With PBEsol, we obtain for Cl at the asymmetric 35.4° grain boundary (1 -4 1)/(-11 -4 5) (Σ27) in L12 Al3Sc (lowest-energy configuration found, 1.88 solute atoms/nm²) (remark: not checked against measurements; the solute changed the boundary's structure; counted from an added atom in the bulk, though it's lower there on a host's site; a lower structure may exist) a segregation energy from an interstitial site in bulk Al3Sc (negative if bound) (mean per solute atom) of -4.28 eV.